Calculations on O6 Te1 Tm2 (No. 136) with r²SCAN yield a free path beyond which half of the heat is carried at 300 K by the Boltzmann equation in r2SCAN of 45.9 nm, a mean lattice thermal conductivity with one isotope of each element at 300 K by the Boltzmann equation in r2SCAN of 11.95 W/(m K), a share of the heat-carrying phonons' scattering that is by four-phonon collisions at 300 K by the Boltzmann equation in r2SCAN of 6.7 % and a share of the lattice thermal conductivity in r2SCAN at 300 K that is left in grains of 50 nm of 48.3 %. Calculations on CsGdCdTe3 (Cmcm) with r²SCAN+rVV10 yield a free path beyond which half of the heat is carried at 300 K by the Boltzmann equation in r2SCAN of 15.4 nm and a share of the heat-carrying phonons' scattering that is by four-phonon collisions at 300 K by the Boltzmann equation in r2SCAN of 13.2 %. With r²SCAN+rVV10, we obtain for InSe3 (P1) a free path beyond which half of the heat is carried at 300 K by the Boltzmann equation in r2SCAN of 14.4 nm and a share of the heat-carrying phonons' scattering that is by four-phonon collisions at 300 K by the Boltzmann equation in r2SCAN of 11.4 %. Calculations on Gd6 O12 W1 (No. 148) with r²SCAN yield a free path beyond which half of the heat is carried at 300 K by the Boltzmann equation in r2SCAN of 46.7 nm and a share of the heat-carrying phonons' scattering that is by four-phonon collisions at 300 K by the Boltzmann equation in r2SCAN of 7.7 %. Calculations on Ag1 Te2 (No. 205) with r²SCAN yield a free path beyond which half of the heat is carried at 300 K by the Boltzmann equation in r2SCAN of 8.7 nm and a share of the heat-carrying phonons' scattering that is by four-phonon collisions at 300 K by the Boltzmann equation in r2SCAN of 11.4 %. Calculations on Ag1 Cu1 Ge1 Hg1 Te4 (No. 82) with r²SCAN+rVV10 yield a free path beyond which half of the heat is carried at 300 K by the Boltzmann equation in r2SCAN of 78.1 nm and a share of the heat-carrying phonons' scattering that is by four-phonon collisions at 300 K by the Boltzmann equation in r2SCAN of 24.9 %. With r²SCAN+rVV10, we obtain for In4 Sb2 Se1 Sn1 (No. 121) a free path beyond which half of the heat is carried at 300 K by the Boltzmann equation in r2SCAN of 151.9 nm and a share of the heat-carrying phonons' scattering that is by four-phonon collisions at 300 K by the Boltzmann equation in r2SCAN of 21.4 %. Calculations on Ga4 In2 O9 (No. 165) with r²SCAN+rVV10 yield a free path beyond which half of the heat is carried at 300 K by the Boltzmann equation in r2SCAN of 48.4 nm and a share of the heat-carrying phonons' scattering that is by four-phonon collisions at 300 K by the Boltzmann equation in r2SCAN of 5.3 %. With r²SCAN+rVV10, we obtain for β-gold monoselenide a free path beyond which half of the heat is carried at 300 K by the Boltzmann equation in r2SCAN of 33.0 nm and a share of the heat-carrying phonons' scattering that is by four-phonon collisions at 300 K by the Boltzmann equation in r2SCAN of 12.0 %. Calculations on Gd7 Ni2 Te2 (No. 44) with r²SCAN yield a free path beyond which half of the heat is carried at 300 K by the Boltzmann equation in r2SCAN of 21.0 nm and a share of the heat-carrying phonons' scattering that is by four-phonon collisions at 300 K by the Boltzmann equation in r2SCAN of 4.9 %. Calculations on Cd1 O4 Ru1 (No. 13) with r²SCAN yield a free path beyond which half of the heat is carried at 300 K by the Boltzmann equation in r2SCAN of 4.6 nm and a share of the heat-carrying phonons' scattering that is by four-phonon collisions at 300 K by the Boltzmann equation in r2SCAN of 8.0 %. With r²SCAN+rVV10, we obtain for In5As3Se3 (Pmm2) a free path beyond which half of the heat is carried at 300 K by the Boltzmann equation in r2SCAN of 31.5 nm, a mean lattice thermal conductivity with one isotope of each element at 300 K by the Boltzmann equation in r2SCAN of 3.18 W/(m K) and a share of the heat-carrying phonons' scattering that is by four-phonon collisions at 300 K by the Boltzmann equation in r2SCAN of 32.6 %. Calculations on In1 Pt2 Se3 (No. 164) with r²SCAN yield a free path beyond which half of the heat is carried at 300 K by the Boltzmann equation in r2SCAN of 22.9 nm, a share of the heat-carrying phonons' scattering that is by four-phonon collisions at 300 K by the Boltzmann equation in r2SCAN of 9.2 % and a rise in the lattice thermal conductivity in r2SCAN at 300 K with one isotope of each element of 1.53 %. Calculations on La6IrO12 (R-3) with r²SCAN yield a free path beyond which half of the heat is carried at 300 K by the Boltzmann equation in r2SCAN of 37.6 nm, a share of the heat-carrying phonons' scattering that is by four-phonon collisions at 300 K by the Boltzmann equation in r2SCAN of 4.8 % and a share of the lattice thermal conductivity in r2SCAN at 300 K that is left in grains of 50 nm of 57.5 %. With r²SCAN, we obtain for Ca5 O6 V1 (No. 12) a free path beyond which half of the heat is carried at 300 K by the Boltzmann equation in r2SCAN of 70.8 nm and a share of the heat-carrying phonons' scattering that is by four-phonon collisions at 300 K by the Boltzmann equation in r2SCAN of 7.0 %. With r²SCAN, we obtain for ilmenite-type manganese metastannate a free path beyond which half of the heat is carried at 300 K by the Boltzmann equation in r2SCAN of 53.0 nm and a share of the heat-carrying phonons' scattering that is by four-phonon collisions at 300 K by the Boltzmann equation in r2SCAN of 7.6 %.